r²SCAN+U predicts that Sr₃CeFe₂O₉ [P-3m1, #164] has an elastic constant (C11) of 239 GPa, an elastic constant (C12) of 91.2 GPa, an elastic constant (C13) of 94.2 GPa, an elastic constant (C33) of 193 GPa, an elastic constant (C44) of 77.3 GPa and an elastic constant (C14) of 0.6 GPa.

DFT (r2SCAN) gives Y4In2O [P21/m] an elastic constant (C44) of 39.3 GPa, an elastic constant (C55) of 30.0 GPa, an elastic constant (C66) of 20.1 GPa, an elastic constant (C15) of -21.9 GPa, an elastic constant (C25) of 0.1 GPa and an elastic constant (C35) of 20.1 GPa.

DFT (r2SCAN) gives TiAu₄Al [C2/m, #12] an elastic constant (C46) of -3.1 GPa.

DFT (r2SCAN) gives Hf₂ZrNi₄As₄ [Pm, #6] an elastic constant (C44) of 79.7 GPa, an elastic constant (C55) of 59.3 GPa, an elastic constant (C66) of 78.7 GPa, an elastic constant (C15) of -5.3 GPa, an elastic constant (C25) of -2.8 GPa and an elastic constant (C35) of -11.1 GPa.

DFT (r2SCAN) gives La₂Pt₅B [I4mm, #107] an elastic constant (C11) of 222 GPa, an elastic constant (C12) of 98.0 GPa, an elastic constant (C13) of 113 GPa, an elastic constant (C33) of 198 GPa, an elastic constant (C44) of 23.0 GPa and an elastic constant (C66) of 41.6 GPa.

DFT (r2SCAN) predicts that SrAu₁₁Ga [C2/m, #12] has an elastic constant (C11) of 147 GPa, an elastic constant (C12) of 95.8 GPa, an elastic constant (C13) of 101 GPa, an elastic constant (C22) of 161 GPa, an elastic constant (C23) of 120 GPa and an elastic constant (C33) of 124 GPa.

DFT (r2SCAN) gives Y2ZnGe [P21/m] an elastic constant (C46) of 7.3 GPa.

r²SCAN+rVV10 predicts that Y₅Al₂Sb₂ [Cmce, #64] has an elastic constant (C11) of 124 GPa, an elastic constant (C12) of 37.4 GPa, an elastic constant (C13) of 35.4 GPa, an elastic constant (C22) of 129 GPa, an elastic constant (C23) of 34.2 GPa and an elastic constant (C33) of 127 GPa.

DFT (r2SCAN) predicts that Y₄Co₂Ga₅ [P2/m, #10] has an elastic constant (C11) of 126 GPa, an elastic constant (C12) of 62.5 GPa, an elastic constant (C13) of 47.3 GPa, an elastic constant (C22) of 78.7 GPa, an elastic constant (C23) of 66.4 GPa and an elastic constant (C33) of 125 GPa.

r²SCAN+U gives La₂MoO₅ [P4/m, #83] an elastic constant (C11) of 196 GPa, an elastic constant (C12) of 95.6 GPa, an elastic constant (C13) of 99.1 GPa, an elastic constant (C33) of 191 GPa, an elastic constant (C44) of 46.5 GPa and an elastic constant (C66) of 63.9 GPa.

DFT (r2SCAN) predicts that AgPdPt₂O₆ [Cmmm, #65] has an elastic constant (C11) of 348 GPa, an elastic constant (C12) of 168 GPa, an elastic constant (C13) of 123 GPa, an elastic constant (C22) of 316 GPa, an elastic constant (C23) of 158 GPa and an elastic constant (C33) of 305 GPa.

DFT (r2SCAN) gives Bi₂InGaO₆ [P2₁/c, #14] an elastic constant (C44) of 77.4 GPa, an elastic constant (C55) of 74.6 GPa, an elastic constant (C66) of 55.0 GPa, an elastic constant (C15) of -3.9 GPa, an elastic constant (C25) of 1.6 GPa and an elastic constant (C35) of 15.3 GPa.

DFT (r2SCAN) predicts that WMn2B [Cmcm] has an elastic constant (C44) of 176 GPa, an elastic constant (C55) of 211 GPa and an elastic constant (C66) of 225 GPa.

DFT (r2SCAN) gives Ti₂FeCoRh₂Al₂ [P-4m2, #115] an elastic constant (C11) of 365 GPa, an elastic constant (C12) of 109 GPa, an elastic constant (C13) of 131 GPa, an elastic constant (C33) of 342 GPa, an elastic constant (C44) of 129 GPa and an elastic constant (C66) of 105 GPa.

DFT (r2SCAN) gives Ca₈N₄S [F-43m, #216] an elastic constant (C11) of 63.7 GPa, an elastic constant (C12) of 49.9 GPa and an elastic constant (C44) of 27.8 GPa.

DFT (r2SCAN) gives Y₇Pd₂Se₂ [Imm2, #44] an elastic constant (C44) of 23.4 GPa, an elastic constant (C55) of 38.0 GPa and an elastic constant (C66) of 40.8 GPa.